{"formula": "CuIn₄AlO₈", "sg": "F4̄3m", "xc": "DFT (PBEsol)", "density of states within about 0.4 eV of the Fermi level [states/eV per atom]": 0.430, "spin polarisation near the Fermi level [%]": -21.32, "largest spin moment on one atom [μB]": 0.172}
{"formula": "IrCo₃Ag₃Cu", "sg": "P4̄m2", "case": "In_Ir, site fraction 1/4", "xc": "r2SCAN meta-GGA", "density of states within about 0.4 eV of the Fermi level [states/eV per atom]": 0.638, "spin polarisation near the Fermi level [%]": -60.90, "net spin moment of the cell [μB]": 25.49, "largest spin moment on one atom [μB]": 2.064}
{"formula": "Mg₂RhGa", "sg": "P6₃/mmc", "case": "Rhᵢ⁰, 32 atoms per supercell", "xc": "DFT (PBEsol)", "density of states within about 0.4 eV of the Fermi level [states/eV per atom]": 0.420}
{"formula": "Zr₃S₄Te₂", "sg": "P3m1", "case": "V_Zr⁰ (site 3 of 3), 36 atoms per supercell", "xc": "DFT-LDA", "remark": "doubtful: the cell, or its vacuum, may be too small for this result", "density of states within about 0.4 eV of the Fermi level [states/eV per atom]": 0.243}
{"formula": "Ba₃MgO", "sg": "Pm3̄m", "xc": "HSE06 hybrid DFT", "density of states within about 0.4 eV of the Fermi level [states/eV per atom]": 0.760}
{"formula": "MgAgZn₂Se₄", "sg": "I4̄2m", "xc": "r2SCAN meta-GGA", "density of states within about 0.4 eV of the Fermi level [states/eV per atom]": 0.506}
{"formula": "Sc8Te3S5Se2", "sg": "P1", "xc": "DFT (PBEsol)", "density of states within about 0.4 eV of the Fermi level [states/eV per atom]": 0.437, "energy of mixing from Sc4Te4Se and Sc4S4Se in the C2/m structure [meV/atom]": 32.99}
{"formula": "L21 MnCu₂Al", "xc": "LDA (VWN)", "density of states within about 0.4 eV of the Fermi level [states/eV per atom]": 0.407, "spin polarisation near the Fermi level [%]": -13.81, "largest spin moment on one atom [μB]": 3.246, "measured": "ordered moment = 4 μB (Heusler, for Mn)"}
{"formula": "SrRh₂As₂", "sg": "I4/mmm", "xc": "MS0", "density of states within about 0.4 eV of the Fermi level [states/eV per atom]": 0.583}
{"formula": "cubic BaFeO₃", "case": "Ge_Fe, site fraction 1/7", "xc": "DFT (PBEsol)", "density of states within about 0.4 eV of the Fermi level [states/eV per atom]": 0.220, "spin polarisation near the Fermi level [%]": -19.63, "net spin moment of the cell [μB]": 21.76}
{"formula": "MgMoRh₂", "sg": "P4/mmm", "case": "In_Mg, site fraction 1/8", "xc": "rev-vdW-DF2", "density of states within about 0.4 eV of the Fermi level [states/eV per atom]": 0.628}
{"formula": "anti-Th3P4-type Yb₄As₃", "xc": "MS2", "density of states within about 0.4 eV of the Fermi level [states/eV per atom]": 0.619}
{"formula": "Y₈BTe₄S₃", "sg": "R3̄m", "case": "V_Y⁰ (3-fold site), 32 atoms per supercell", "xc": "HSE06 hybrid DFT", "density of states within about 0.4 eV of the Fermi level [states/eV per atom]": 0.293}
{"formula": "Nb₁₄WRh", "sg": "Cmmm", "case": "W_Nb⁰ (site 4 of 6), 32 atoms per supercell", "xc": "BEEF-vdW", "density of states within about 0.4 eV of the Fermi level [states/eV per atom]": 1.068}
{"formula": "Ni₄Co₂AuIn₃", "sg": "Pm", "xc": "BLYP", "density of states within about 0.4 eV of the Fermi level [states/eV per atom]": 1.050, "spin polarisation near the Fermi level [%]": -51.07, "largest spin moment on one atom [μB]": 1.841}
{"formula": "SrPdGe3", "sg": "Fmm2", "xc": "DFT (PBEsol)", "density of states within about 0.4 eV of the Fermi level [states/eV per atom]": 0.331}
{"formula": "CaHfIr", "sg": "P4/nmm", "xc": "AM05", "density of states within about 0.4 eV of the Fermi level [states/eV per atom]": 0.894}
{"formula": "Zr₇TiO₄", "sg": "P3m1", "xc": "r2SCAN meta-GGA", "density of states within about 0.4 eV of the Fermi level [states/eV per atom]": 0.341, "energy of mixing from Ti2O and Zr2O in the P-3m1 structure [meV/atom]": 24.38}
{"formula": "TiRh₆Al₅", "sg": "Cmmm", "case": "V_Rh⁰ (next to 7 Al and 1 Ti), 36 atoms per supercell", "xc": "DFT (PBEsol)", "density of states within about 0.4 eV of the Fermi level [states/eV per atom]": 0.376}
{"formula": "ZrInSb₂", "sg": "Amm2", "case": "In_Zr⁰, 24 atoms per supercell", "xc": "r2SCAN+D3(BJ)-ATM+SOC", "density of states within about 0.4 eV of the Fermi level [states/eV per atom]": 0.419}
{"formula": "L12 Pt₃Sn", "case": "Si_Sn, x_Si = 12.5%", "xc": "rMS-RPBEl", "density of states within about 0.4 eV of the Fermi level [states/eV per atom]": 0.357}
{"formula": "Ni₂Zn₃Ge", "sg": "Fd3̄m", "case": "Mn_Ni, site fraction 1/8", "xc": "DFT (PBEsol)", "density of states within about 0.4 eV of the Fermi level [states/eV per atom]": 0.370, "spin polarisation near the Fermi level [%]": -1.77, "net spin moment of the cell [μB]": 2.447, "largest spin moment on one atom [μB]": 1.963}
{"formula": "Ca₂NiC₂", "sg": "P3̄m1", "case": "V_Ni⁰, 30 atoms per supercell", "xc": "TASK", "density of states within about 0.4 eV of the Fermi level [states/eV per atom]": 0.388}
{"formula": "RhAl₂Cu₂", "sg": "P4/m", "xc": "HSE06 hybrid DFT", "density of states within about 0.4 eV of the Fermi level [states/eV per atom]": 0.235}
{"formula": "Sr2Pd3AgBi4", "sg": "P-4m2", "case": "neutral Pd vacancy (5-fold site), 30-atom cell", "xc": "BEEF-vdW", "density of states within about 0.4 eV of the Fermi level [states/eV per atom]": 0.473}
{"formula": "MoCrC₂", "sg": "P3̄m1", "case": "Ni_Cr (site 1 of 2), site fraction 1/8", "xc": "r2SCAN meta-GGA", "density of states within about 0.4 eV of the Fermi level [states/eV per atom]": 0.499}
{"formula": "Ca₅SbP₂", "sg": "Fmmm", "xc": "DFT-LDA", "density of states within about 0.4 eV of the Fermi level [states/eV per atom]": 0.292}
{"formula": "Hf₃Ti₃VN₇", "sg": "R3m", "case": "Mo_Hf (site 1 of 3), x_Mo = 16.7%", "xc": "r2SCAN+D3(BJ)-ATM+SOC", "density of states within about 0.4 eV of the Fermi level [states/eV per atom]": 0.452}
{"formula": "TaNbW6", "sg": "P4/mmm", "case": "Hf substituting for Ta, 1 in 4", "xc": "r2SCAN-L", "density of states within about 0.4 eV of the Fermi level [states/eV per atom]": 0.440}
{"formula": "ZrTiTe₆", "sg": "P1̄", "xc": "HSEsol", "density of states within about 0.4 eV of the Fermi level [states/eV per atom]": 0.235}
{"formula": "Pt₂B", "sg": "P6₃/mmc", "xc": "r2SCAN+SOC", "density of states within about 0.4 eV of the Fermi level [states/eV per atom]": 0.476}
{"formula": "Cu3Au-type TiPt₃", "case": "Be_Pt, site fraction 1/24", "xc": "DFT (PBEsol)", "density of states within about 0.4 eV of the Fermi level [states/eV per atom]": 0.888}